DFT results

Formula	Space group	Case	Method	Remark	Result
Cr$_2$AgLi$_3$O$_8$	P$\bar{4}$	-	an optimally tuned hybrid (PBE-based, with a spin-orbit correction)	-	theoretical lowest direct band gap minus fundamental band gap from the optimally tuned hybrid 0.11 eV
MgY$_2$Te$_4$	P2/m	-	r²SCAN+rVV10	-	density ρ 5.31 g cm⁻³; decomposition energy (negative if stable) 46 meV atom⁻¹; atomisation energy per atom 4.37 eV per atom
hafnium(IV) nitride (Hf$_3$N$_4$)	R$\bar{3}$m	-	r²SCAN+rVV10	without LO-TO splitting	maximum zone-center phonon frequency (no LO-TO splitting) 729 cm-1
FeCeSi$_2$	P2$_1$/m	-	DFT-r2SCAN	-	average volume per atom 17.1 Å^3/atom
YCBr	C2/m	wavelength: 633, thickness: 10	DFT-PBE	-	b* value 5; CIE 1976 a,b chroma 16; solar-weighted absorptance of a planar surface 57 %; visible light transmittance of a film 10 nm thick 90 %; width of the energy window where the principal components of Re ε differ in sign 1.87 eV; reflectivity difference ΔR between polarisations at λ = 633 nm 74 points
MoKAsO$_6$	P312	-	DFT-HSE06	-	theoretical E$_g$ (direct) 2.92 eV
Pd$_2$ThSi$_2$	I4/mmm	-	DFT-r2SCAN	-	density ρ 9.32 g cm⁻³; decomposition energy (negative if stable) -78 meV atom⁻¹; atomisation energy per atom 5.66 eV per atom; density of states at the Fermi level 0.42 per eV per atom
LaBN	C2/m	-	DFT-r2SCAN	-	density ρ 6.08 g cm⁻³; decomposition energy (negative if stable) 56 meV atom⁻¹; atomisation energy per atom 6.20 eV per atom; density of states at the Fermi level 0.28 per eV per atom